Computed values

1. H-passivated Si(111) surface with one H bonded to each top-layer Si, band of the skeletal bend at Mo bonded to Cl, two O and Si (mixed with the motion of the slab's own bonds; Mo-Cl stretch of Cl bonded to Mo; one mode per cell) at the reacting site after the step Si-H* + MoO2Cl2 → Si-MoO2Cl* + HCl, 1.2 nm² surface cell: rev-vdW-DF2 (remark: not checked against measurements; the product may have lower forms; less sure, as it couples to atoms that were held) I_IR per cell (E ⊥ surface) 0.2 km/mol
2. hydroxylated (101) face of α-cristobalite SiO2 with 4.9 OH nm⁻² present as single silanols, band of the O-H stretch of OH bonded to Si (one mode per cell) at the reacting site after the step O-H* + SiH3(NiPr2) → O-SiH3* + HNiPr2, 1.6 nm² surface cell: r2SCAN+rVV10 (remark: not checked against measurements; the product may have lower forms) I_IR per cell (E ⊥ surface) 31 km/mol